Formula & Functional & Remark & Migration barrier of the Al vacancy (along [1-10]) [eV] & Migration barrier of the Al vacancy (along [33-2]) [eV] & Migration barrier of the Al self-interstitial (along [33-2]) [eV] \\
\hline
Al self-diffusion along the Σ11 (113)[1-10] symmetric tilt grain boundary in fcc Al & PBEsol & the same calculation in r2SCAN missed its lab check & 0.18 & 0.55 & 0.44 \\